r²SCAN gives Al6GaP4As3 (space group R3m) a hole effective mass (harmonic mean over directions) of 0.318 m_0.
r²SCAN predicts that Cs3TaS4 (space group I-42m, no. 121) has a hole effective mass (harmonic mean over directions) of 2.449 m_0.
GGA-PBEsol predicts that Li2CdGeSe2Te2 (space group Fmm2) (remark: doubtful) has a hole effective mass (harmonic mean over directions) of 0.681 m_0.
mBEEF predicts that TiPd2O6 (space group P-31m, no. 162) (remark: doubtful) has a hole effective mass (harmonic mean over directions) of 1.260 m_0.